{"compound": "an O vacancy in amorphous Ga-Zn oxide (Ga:Zn = 5:1)", "method": "HSE06 + transition-state theory with r2SCAN prefactors", "remark": "a learned potential made the glass; not checked against measurements", "standard deviation among samples of the activation energy of the defect diffusivity D, charge +2, 100 to 400 °C [eV]": 0.27}
{"compound": "interstitial H in amorphous In-Ga-Zn oxide (In:Ga:Zn = 2:3:1)", "method": "HSE06 + transition-state theory with r2SCAN prefactors", "remark": "a learned potential made the glass; the activation energy is too high, to judge by measurements", "standard deviation among samples of the activation energy of the defect diffusivity D, charge +1, 100 to 400 °C [eV]": 0.15}